First-principles data

r2SCAN+rVV10 predicts that In4S3 (No. 58) has a crystallographic density D_x of 5.20 g cm⁻³, a formation energy with respect to competing phases of 21 meV per atom and a cohesive energy per atom of 3.42 eV atom⁻¹.
r²SCAN gives CdGa4As4S (No. 160) a volume of 23.2 Å³ per atom.